Within r²SCAN, Ga substituting for Mn in MnN (space group I4/mmm) (1 in 16) is found to have a density of states within about 0.4 eV of the Fermi energy of 0.283 states/eV per atom, a spin polarization near E_F of 3.01 %, a M_tot per cell of 3.516 μ_B and a largest atomic spin magnetic moment of 3.582 μ_B.
Within HSE06, ScRhAs (space group P31m) is found to have a density of states within about 0.4 eV of the Fermi energy of 0.446 states/eV per atom.